Computed values

cubic Br6Cs2Sn in Fm-3m, on the lattice of Cs2SnI6; LDA; bulk modulus K 2 GPa
hexagonal As2S3Y4 in P-6m2; PET-MAD-S 1.6+D3(BJ) (machine-learned potential); bulk modulus K 71 GPa
trigonal Nb2P3Ta in P-3m1; SevenNet-0 (machine-learned potential); bulk modulus K 155 GPa
Mg2SnGeO6 in R3; SevenNet-l3i5 (machine-learned potential); bulk modulus K 150 GPa
rhombohedral Fe2NiPt in R-3m; SevenNet-0 (machine-learned potential); bulk modulus K 194 GPa
tetragonal Li2Na2SeTe in P4mm; PET-OMat-S (machine-learned potential); bulk modulus K 26 GPa
monoclinic HfO8SnTi2 in P2; PBEsol; bulk modulus K 184 GPa
L12 Ni3Ti in Pm-3m; EAM (force field); bulk modulus K 141 GPa